Simulation summary

Task: estimate the GGA-PBEsol result for CrCu2ZnN (space group P4/mmm, No. 123).
Answer: V/N 11 Å^3/atom

Task: estimate the GGA-PBEsol result for Fe5Sn (space group P4/mmm).
Answer: electronic DOS in a window of about ±0.2 eV centered on the Fermi energy 1.034 states/eV per atom, spin polarization near the Fermi level -7.50 %, Hill shear modulus 64.27 GPa, VRH Young's modulus 168.1 GPa, C11 184.9 GPa and C12 90.05 GPa

Q: What does GGA-PBEsol give for CoPtNi (space group P3m1, No. 156)?
A: The magnetic moment per atom is 0.9 μB/atom.

Q: What does r2SCAN meta-GGA give for Ga5N2Sb3 (space group Cm, No. 8)?
A: The cell length a is 12.58 Å, the lattice parameter b is 3.881 Å, the c-axis lattice parameter is 9.642 Å, the density ρ is 5.990 g/cm³, the average nearest-neighbor distance is 2.235 Å and the conventional unit-cell parameter β is 119.1 degrees.

Task: estimate the optB88-vdW result for Hf5ScRh4 (space group P4/mmm, No. 123).
Answer: electronic DOS in a window of about ±0.2 eV centered on the Fermi energy 0.967 states/eV per atom

Task: estimate the PBEsol+D3 result for C26H12Te8 (space group P-1, No. 2).
Answer: orientationally averaged effective hole mass (harmonic average) 1.345 m_0

Task: estimate the GGA-PBEsol result for Ni8Al2P (space group Immm, No. 71).
Answer: heat of formation -0.5 eV per atom

Q: What does GGA-PBEsol give for Nb5Mo4Fe (space group P4/mmm)?
A: The heat of formation is -0.1 eV per atom.